DFT results

The (001) facet of Zr₂₁S₈ (No. 87) was studied in DFT-r2SCAN, where its E_surf equals 1.66 J/m^2.

Within DFT-r2SCAN, ThPd₂ (No. 139) is found to have a bulk modulus B of 125 GPa.

Within HSE06 with spin-orbit coupling where it matters, at 300 K, ZnBe₂N₂ (No. 164) is found to have a conduction-band DOS effective mass from HSE06 of 1.97 m_0.

Within DFT-r2SCAN, CaLaLuO₂F₄ (No. 156) is found to have a formation energy of -4.11 eV per atom.

Within DFT-r2SCAN, Fe₇Ge₄ (No. 63) is found to have a mass density of 7.98 g/cm³, a decomposition energy (negative if stable) of 92 meV atom⁻¹, an E_coh per atom of 4.35 eV per atom and a density of states at the Fermi energy of 0.54 per eV per atom.

Li₁₀Mg₄O₉ (No. 137) was studied in DFT-HSE06, where its formation energy equals -2.17 eV per atom.

Within DFT-r2SCAN, Ba₉Sc₂Hf₆O₂₃F₂ (No. 119) is found to have a computed energy gap of 4.04 eV.

Within DFT-r2SCAN, the (110) facet of Sr₂La₄Al₆O₁₆(O₂) (No. 6) (remark: may be polar) is found to have an E_surf of 1.46 J/m^2.

Within r²SCAN+U, La₇Ni₈InO₁₆(O₂)₈ (No. 1) is found to have a V/N of 12.7 A^3/atom.

Ti4PtAuC3 (P21/m) was studied in DFT-r2SCAN, where its formation energy equals -0.86 eV per atom.

FePt₅I₁₂ (No. 119) was studied in r²SCAN+rVV10, where its V/N equals 36.4 A^3/atom.

Cs2Ba4Sc20Hf2Ge6N17 (Immm) was studied in DFT-r2SCAN, where its formation energy equals -1.59 eV per atom.